Calculated properties

CaMo6S8 (R-3, #148) by r2SCAN → energy of formation -1.03 eV/atom